Computed values

crystal, symmetry, theory, result
Ba3Pd2Sb4, C2/m, r2SCAN+rVV10, electronic density of states N(E_F) with SO coupling 0.36 per eV per atom
VW3Mo6, P21/m, r2SCAN meta-GGA, electronic density of states N(E_F) with SO coupling 0.49 per eV per atom
Ta6RhIr5, Immm, r2SCAN meta-GGA, electronic density of states N(E_F) with SO coupling 0.72 per eV per atom; cohesion energy calculated with SO coupling 7.49 eV per atom
ordered Sn3PSe1.5S0.5, C2/m, r2SCAN+rVV10, electronic density of states N(E_F) with SO coupling 0.37 per eV per atom
Au6AlGe2, C2/m, r2SCAN meta-GGA, electronic density of states N(E_F) with SO coupling 0.33 per eV per atom
Cs2LiYbI6, Fm-3m, r2SCAN+rVV10, electronic density of states N(E_F) with SO coupling 0.74 per eV per atom
La3BiO, Pm-3m, r2SCAN+rVV10, electronic density of states N(E_F) with SO coupling 1.01 per eV per atom
CoPtN, R-3m, r2SCAN meta-GGA, electronic density of states N(E_F) with SO coupling 0.27 per eV per atom; cohesion energy calculated with SO coupling 4.85 eV per atom
K2LaPaS4, P2/m, r2SCAN+rVV10, electronic density of states N(E_F) with SO coupling 0.46 per eV per atom
CoPt2Cu, Pmmm, r2SCAN meta-GGA, electronic density of states N(E_F) with SO coupling 0.58 per eV per atom; cohesion energy calculated with SO coupling 4.85 eV per atom
V4CuAuC2, P-6m2, r2SCAN meta-GGA, electronic density of states N(E_F) with SO coupling 0.71 per eV per atom
CaCuZnSn2, I-4m2, r2SCAN meta-GGA, electronic density of states N(E_F) with SO coupling 0.20 per eV per atom
BaHfBi2, R-3m, r2SCAN+rVV10, electronic density of states N(E_F) with SO coupling 0.23 per eV per atom
Ag2Te2Se, C2/m, r2SCAN+rVV10, electronic density of states N(E_F) with SO coupling 0.47 per eV per atom
HfZrAuIn, P4mm, r2SCAN meta-GGA, electronic density of states N(E_F) with SO coupling 0.71 per eV per atom
HfV4In, F-43m, r2SCAN meta-GGA, electronic density of states N(E_F) with SO coupling 0.87 per eV per atom
Au6Zn2In, C2/m, r2SCAN meta-GGA, electronic density of states N(E_F) with SO coupling 0.27 per eV per atom
Y2Ir5AlB2, P4/mbm, r2SCAN meta-GGA, electronic density of states N(E_F) with SO coupling 0.17 per eV per atom; cohesion energy calculated with SO coupling 6.46 eV per atom
MnIr4Al5, P4/mmm, r2SCAN meta-GGA, electronic density of states N(E_F) with SO coupling 0.18 per eV per atom; cohesion energy calculated with SO coupling 5.54 eV per atom
Hf3Mo3AsP2, P-62m, r2SCAN meta-GGA, electronic density of states N(E_F) with SO coupling 0.35 per eV per atom
FePd4Pt3, Pmmn, r2SCAN meta-GGA, electronic density of states N(E_F) with SO coupling 0.87 per eV per atom
Hf3Ni2PtZn3, P-62m, r2SCAN meta-GGA, electronic density of states N(E_F) with SO coupling 0.55 per eV per atom; cohesion energy calculated with SO coupling 4.65 eV per atom
ordered Hf2Te2.5S0.5, C2/m, r2SCAN+rVV10, electronic density of states N(E_F) with SO coupling 0.29 per eV per atom
La2ScPd3Sn4, P-4m2, r2SCAN meta-GGA, electronic density of states N(E_F) with SO coupling 0.40 per eV per atom